Calculated properties

H at the Σ11 (113)[1-10] symmetric tilt grain boundary in fcc Cu, 1.18 solute atoms per nm² | PBEsol (remark: the same calculation in r2SCAN missed its lab check) | segregation energy from its most stable site in bulk Cu (negative if bound) (most stable site) -0.10 eV